YLuS3 (Cmcm), neutral Lu interstitial, 30-atom cell
functional: DFT-r2SCAN
greatest distance moved by any host atom: 0.226 angstrom

Na6OTe2 (P-3m1, trigonal), neutral Cu at an interstitial site, 27-atom cell
functional: DFT-r2SCAN
greatest distance moved by any host atom: 0.769 angstrom

Ga5As4Sb (I-4m2, tetragonal), neutral Cu at an interstitial site, 30-atom cell
functional: DFT-r2SCAN
greatest distance moved by any host atom: 0.054 angstrom

CaB2H8 (P42/m), neutral H interstitial, 44-atom cell
functional: DFT-PBEsol
greatest distance moved by any host atom: 1.561 angstrom

HfMoSi (Pnma, orthorhombic), neutral C at an interstitial site, 24-atom cell
functional: DFT-r2SCAN
greatest distance moved by any host atom: 0.201 angstrom

YCuO3 (Pnma, orthorhombic), neutral O self-interstitial, 40-atom cell
functional: DFT-r2SCAN
greatest distance moved by any host atom: 0.371 angstrom

Sr2SnS3Se (Ama2, orthorhombic), neutral Se monovacancy, 28-atom cell
functional: DFT-HSE06
greatest distance moved by any host atom: 0.405 angstrom

IrRhCoAl3 (Pmm2, orthorhombic), neutral Ir monovacancy (next to 8 Al, 2 Co and 4 Ir), 48-atom cell
functional: DFT-PBEsol
greatest distance moved by any host atom: 0.150 angstrom

LaZnSi (I4_1md, tetragonal), neutral H at an interstitial site, 30-atom cell
functional: DFT-r2SCAN
greatest distance moved by any host atom: 0.034 angstrom

MgCdS2 (R3m), neutral Mg interstitial, 32-atom cell
functional: DFT-r2SCAN
greatest distance moved by any host atom: 2.938 angstrom

Sr2Pd3InSn4 (P-4m2, tetragonal), neutral Sn self-interstitial, 30-atom cell
functional: DFT-r2SCAN
greatest distance moved by any host atom: 2.453 angstrom

InGa5Al2N8 (C222, orthorhombic), neutral H at an interstitial site, 32-atom cell
functional: DFT-r2SCAN
greatest distance moved by any host atom: 0.176 angstrom

Ir2Al3 (P-3m1, trigonal), neutral Al self-interstitial, 45-atom cell
functional: DFT-r2SCAN
greatest distance moved by any host atom: 0.283 angstrom

Mo6CoPt (P4/mmm, tetragonal), neutral C at an interstitial site, 32-atom cell
functional: DFT-r2SCAN
greatest distance moved by any host atom: 0.149 angstrom

LiMnSb (P4/nmm, tetragonal), neutral H at an interstitial site, 24-atom cell
functional: DFT-r2SCAN
greatest distance moved by any host atom: 0.180 angstrom

Ba2SrAl2As4 (P-1, triclinic), neutral As monovacancy (7-fold site), 36-atom cell
functional: DFT-r2SCAN
greatest distance moved by any host atom: 0.209 angstrom